Computed values

We ran DFT-LDA on PtCo₂W(100) (I4̄m2, no. 119) (7.3 Å thick layer) and found that its electronic density of states near the Fermi level (within about 0.2 eV) is 1.369 states/eV per atom, its spin polarization P close to the Fermi level is -33.61 % and its maximum site-projected spin moment is 1.453 μ_B.